DFT results

CdBr2, sheet, +2% uniaxial strain in its plane, at right angles to a shortest lattice vector, other dimensions held
functional: r2SCAN meta-GGA
lowest optical phonon at the zone centre (negative if imaginary): 74.12 cm⁻¹

Mo2RhAg5 [Amm2]
functional: PET-OMat-S (machine-learned potential)
lowest optical phonon at the zone centre (negative if imaginary): -60.89 cm⁻¹

rhombohedral BaPbCl [R$\bar{3}$m, #166]
functional: vdW-DF3-opt1
lowest optical phonon at the zone centre (negative if imaginary): 56.90 cm⁻¹

trigonal PbZr$_{5}$C$_{3}$Ge$_{3}$ [P3m1, #156]
functional: PET-MAD-S 1.6 (machine-learned potential)
lowest optical phonon at the zone centre (negative if imaginary): -28.40 cm⁻¹

tetragonal Nb$_{3}$Co$_{4}$Al [P4/mmm, #123]
functional: MACE-MPA-0 (machine-learned potential)
lowest optical phonon at the zone centre (negative if imaginary): 107.0 cm⁻¹

Cu2NiSiSe4 [Pmn21]
functional: MACE-MPA-0 (machine-learned potential)
lowest optical phonon at the zone centre (negative if imaginary): 44.30 cm⁻¹

cubic Lu$_{6}$Ga$_{2}$N [Fm$\bar{3}$m, #225]
functional: MACE-MPA-0 (machine-learned potential)
lowest optical phonon at the zone centre (negative if imaginary): -25.85 cm⁻¹

rhombohedral ordered Al$_{0.5}$Ga$_{0.5}$ [R$\bar{3}$m, #166]
functional: DFT-LDA
lowest optical phonon at the zone centre (negative if imaginary): 92.56 cm⁻¹

C18H10Cl2 [P-1], at 6 GPa
functional: rVV10
remark: doubtful: the cell isn't fully relaxed
lowest optical phonon at the zone centre (negative if imaginary): 33.18 cm⁻¹

orthorhombic Pd$_{6}$FeAl$_{2}$ [Fmmm, #69]
functional: SevenNet-0 (machine-learned potential)
remark: doubtful: it relaxed to a cell whose proportions differ from the given one's by over 8%
lowest optical phonon at the zone centre (negative if imaginary): 43.63 cm⁻¹

triclinic Mg$_{3}$ZnIn$_{2}$P$_{2}$N$_{8}$ [P1, #1]
functional: PET-OMat-S (machine-learned potential)
lowest optical phonon at the zone centre (negative if imaginary): 107.4 cm⁻¹

hexagonal KCuH$_{3}$ [P6$_{3}$/mmc, #194]
functional: DFT (PBEsol)
lowest optical phonon at the zone centre (negative if imaginary): 81.24 cm⁻¹

Pt4Cu3AgSb8 [P-3m1]
functional: MACE-MPA-0 (machine-learned potential)
lowest optical phonon at the zone centre (negative if imaginary): 39.19 cm⁻¹

RbClF [I4/mmm]
functional: DFT (PBEsol)
lowest optical phonon at the zone centre (negative if imaginary): 45.44 cm⁻¹
mean electronic relative permittivity: 2.679
long-wavelength refractive index (mean over directions): 1.637
birefringence (extraordinary less ordinary index): 0.449

cubic Cu$_{7}$Tl [Fm$\bar{3}$m, #225]
functional: DFT (PBEsol)
lowest optical phonon at the zone centre (negative if imaginary): 65.42 cm⁻¹

C6H9FO4 [P212121]
functional: PET-MAD-S 1.6+D3(BJ) (machine-learned potential)
lowest optical phonon at the zone centre (negative if imaginary): 48.45 cm⁻¹

trigonal In$_{2}$Sb$_{7}$ [P$\bar{3}$1m, #162]
functional: MACE-MPA-0 (machine-learned potential)
lowest optical phonon at the zone centre (negative if imaginary): -25.37 cm⁻¹

hexagonal NiMoSb$_{2}$ [P6$_{3}$/mmc, #194]
functional: HSE06 hybrid DFT
lowest optical phonon at the zone centre (negative if imaginary): 88.70 cm⁻¹

tetragonal SrPbIn$_{2}$Al$_{2}$Te$_{8}$ [P422, #89]
functional: DFT (PBEsol)
lowest optical phonon at the zone centre (negative if imaginary): 30.45 cm⁻¹

tetragonal Nb$_{7}$Ru [I4/mmm, #139]
functional: DFT (PBEsol)
lowest optical phonon at the zone centre (negative if imaginary): 127.5 cm⁻¹

cubic Ba$_{4}$Ni [Pm$\bar{3}$m, #221]
functional: HISS
lowest optical phonon at the zone centre (negative if imaginary): 49.46 cm⁻¹

MgHg3Se3Te [Pmm2]
functional: MACE-MPA-0 (machine-learned potential)
lowest optical phonon at the zone centre (negative if imaginary): -66.76 cm⁻¹

orthorhombic HfIrNi [Cmcm, #63]
functional: DFT (PBEsol)
lowest optical phonon at the zone centre (negative if imaginary): 81.48 cm⁻¹

tetragonal Cu$_{2}$NiSn [P4/mmm, #123]
functional: AM05
lowest optical phonon at the zone centre (negative if imaginary): 128.4 cm⁻¹